{"compound": "silicon dangling bond with two O back-bonds and one Si back-bond near the SiO₂/Si(110) interface", "system": "1.4 Å into the amorphous SiO2 from interface 1, total charge 0, reaction: Si-H + HCl → Si-Cl + H2", "method": "r2SCAN + transition-state theory with a kT/h prefactor", "remark": "one path at one site in one model; the products have a lower arrangement; not checked against measurements", "log10(k_reverse [s⁻¹]) at 125 °C, incl. ZPE": -7.2, "log10(k_reverse [s⁻¹]) at 400 °C, incl. ZPE": 1.3}